magnesium telluride (MgTe) (R-3m, No. 166) (+2% uniaxial strain along [11-20], other dimensions held) was studied in rVV10, where its energy relative to the unstrained cell equals 2.079 meV/atom and its uniaxial stress, positive in tension equals 0.991 GPa.

CaHgCl2 (R-3m) (+2.25% shear strain between [0001] and [11-20]) was studied in r²SCAN+SOC, where its energy relative to the unstrained cell equals 0.106 meV/atom and its shear stress equals 0.046 GPa.

zinc(II) selenide (ZnSe) (-1.5% uniaxial strain along [111]) was studied in PBEsol, where its energy relative to the unstrained cell equals 1.677 meV/atom and its uniaxial stress, positive in tension equals -1.490 GPa.

distrontium germanide (Sr2Ge) (Fm-3m, No. 225) (-1% uniaxial strain along [111]) was studied in LDA, where its energy relative to the unstrained cell equals 0.515 meV/atom and its uniaxial stress, positive in tension equals -0.378 GPa.

Within WC, Cs2RbMg3H9 (R-3m) (-3% uniaxial strain along [11-20]) is found to have an energy relative to the unstrained cell of 2.315 meV/atom and a uniaxial stress, positive in tension of -1.569 GPa.

NaCl-type tin monoselenide (+1.2% uniaxial strain along [110]) was studied in r2SCAN, where its energy relative to the unstrained cell equals 0.717 meV/atom and its uniaxial stress, positive in tension equals 0.730 GPa.

KRb3Pt2H4 (P-4m2) (-2.4% uniaxial strain along [100]) was studied in PET-MAD-S 1.6 (machine-learned potential), where its energy relative to the unstrained cell equals 1.334 meV/atom and its uniaxial stress, positive in tension equals -0.714 GPa.

Within PBEsol, Sr3Sc2O5S (P4/mmm, No. 123) (+2.25% biaxial strain in the (001) plane, other dimensions held) is found to have an energy relative to the unstrained cell of 13.42 meV/atom and a mean in-plane stress, positive in tension of 5.710 GPa.